Computed values

Crystal; Case; Method; Remark; Result
halite-structure MgO with 1 Sc on the Mg sublattice and 1 N on the O sublattice, 16 formula units per cell; most stable configuration found, fully relaxed, I4mm symmetry, pseudocubic a ≤ b ≤ c; DFT (LDA); not checked against measurements; "a-axis lattice constant 4.189 Å; unit-cell dimension b 4.189 Å; c lattice parameter 4.193 Å; formula-unit volume 18.40 Å3"
perovskite SrZrO3 with 2 Ga for Zr and 1 O vacancy in 8 formula units; lowest arrangement found, stress-free, space group Amm2, pseudocubic axes a ≤ b ≤ c; r2SCAN+rVV10; not checked against measurements; "a-axis lattice constant 4.044 Å; unit-cell dimension b 4.044 Å; c lattice parameter 4.055 Å; formula-unit volume 66.33 Å3; average inter-octahedral bond angle at the shared anions 159.3 deg; largest cell-angle deviation Δθ_max from 90° 0.1 deg"
perovskite-phase CaTiO3 with 1 zinc and 2 tantalum co-substituted for titanium in every 8 formula units; most favorable arrangement found, cell and ions relaxed, space group P1, referred to pseudo-cubic axes a ≤ b ≤ c; DFT-PBEsol; not checked against measurements; "a-axis lattice constant 3.828 Å; unit-cell dimension b 3.844 Å; c lattice parameter 3.858 Å; formula-unit volume 56.76 Å3; average inter-octahedral bond angle at the shared anions 151.6 deg; largest cell-angle deviation Δθ_max from 90° 1.5 deg"
selenium-substituted ZnO in the layered hexagonal structure held planar, with 4.17% of anion sites occupied by Se; σ = 0, Zn48O46Se2 supercell; DFT-r2SCAN; not checked against measurements; "a-axis lattice constant 3.435 Å; c-axis lattice constant 4.596 Å"
B3 (zinc blende) Al0.75Sc0.25N substitutionally doped with 4.17 cation% Hf and 4.17 anion% C; zero stress, one Al34Sc12Hf2C2N46 special quasirandom structure (SQS); DFT-PBEsol; not checked against measurements; a-axis lattice constant 4.525 Å
SrZrO3 perovskite containing 1 strontium vacancy and 1 oxygen vacancy per 8 formula units; most stable configuration found, stress-free, Pm symmetry, pseudocubic setting (a ≤ b ≤ c); DFT-PBEsol; not checked against measurements; "a-axis lattice constant 4.078 Å; unit-cell dimension b 4.091 Å; c lattice parameter 4.111 Å; formula-unit volume 68.57 Å3; average inter-octahedral bond angle at the shared anions 157.3 deg; largest cell-angle deviation Δθ_max from 90° 0.7 deg"
wurtzite-structure GaN containing 12.5 at.% calcium and 12.5 at.% germanium relative to total cations; zero stress, one Ga36Ca6Ge6N48 special quasirandom structure (SQS); DFT-r2SCAN; not checked against measurements; "a-axis lattice constant 3.254 Å; c-axis lattice constant 5.253 Å"
cubic rocksalt (B1) Zn0.67Mg0.33O doped with gallium on 8.33% of the cation sites, charge-balanced by vacancies on 4.17% of the cation sites; zero stress, one Zn26Mg16Ga4O48 special quasirandom structure (SQS); DFT-r2SCAN; not checked against measurements; a-axis lattice constant 4.236 Å
layered hexagonal (held flat) ZnO with Sc on 12.5% of the cation sites and compensating vacancies on 6.25% of the cation sites; stress-free, one quasi-random Zn39Sc6O48 cell; DFT-r2SCAN; -; "a-axis lattice constant 3.434 Å; c-axis lattice constant 4.509 Å"
Hf0.5Zr0.5O2:(Ca,Ta) in the polar Pca2₁ phase, on 3.12% and 6.25% of cation sites respectively; zero stress, one Zr15Hf14Ta2CaO64 special quasirandom structure (SQS); r2SCAN+rVV10; not checked against measurements; "a-axis lattice constant 5.252 Å; cell length b 5.037 Å; c-axis lattice constant 5.064 Å"
zinc blende GaN with Mg on 12.5% of the cation sites and Ge on 12.5% of the cation sites; stress-free, one quasi-random Ga36Mg6Ge6N48 cell; DFT-r2SCAN; not checked against measurements; a-axis lattice constant 4.514 Å
zinc blende AlN with Be on 12.5% of the cation sites and Sn on 12.5% of the cation sites; stress-free, one quasi-random Al36Be6Sn6N48 cell; r2SCAN+rVV10; not checked against measurements; a-axis lattice constant 4.392 Å